- HgAuSBr (space group Pbcm): r²SCAN+rVV10 formation energy -0.25 eV/atom
- LaTa₇N₂ (space group P4/mmm): DFT-r2SCAN formation energy -0.34 eV/atom